Simulation summary

Calculations on B1 O4 V1 (space group No. 82) with r2SCAN meta-GGA yield a computed least direct gap of 3.31 eV.
With r2SCAN meta-GGA, we obtain for Ni1 O2 Pt1 (space group No. 166) a net moment of 0.26 μB/atom.
With HSE06 hybrid DFT, we obtain for Ca2 O7 Sr1 Ti2 (space group No. 36) a computed band gap of 3.71 eV.
With HSE06 hybrid DFT, we obtain for Pb2Ti3O8 (space group C2/m) a computed band gap of 2.81 eV.
With HSE06, on the structure from r²SCAN, of the electrons alone, at long wavelengths, we obtain for Gd2 Ni2 O5 (space group No. 15) a birefringence in HSE06 of 0.084 and a refractive index in HSE06 of 2.200.
With r²SCAN+rVV10, we obtain for Ag5 Cl5 Hg4 P8 (space group No. 12) a volume of 21.8 Å³/atom.
With r2SCAN meta-GGA, we obtain for Ba1 Ga4 Sr1 (space group No. 191) a net moment of 0.00 μB/atom.
Calculations on a Ca2 O6 Ru1 Tb1(001) slab (space group No. 14) with r2SCAN meta-GGA yield a surface energy of 1.23 J/m2.
Calculations on Sc2 Te4 Y1 (space group No. 12) with r²SCAN+rVV10 yield a volume of 30.4 Å³/atom.
With perturbation theory (r²SCAN), we obtain for Mg1 P2 Sn1 (space group No. 122) an electronic permittivity, as AMSET was given it of 8.1.
Calculations on Mn1 Os2 Zr3 (space group No. 164) with r2SCAN meta-GGA yield a volume of 17.9 Å³/atom.
Calculations on an Al2 Au5 Cd1(103) slab (space group No. 71) with r2SCAN meta-GGA yield a surface energy of 0.69 J/m2.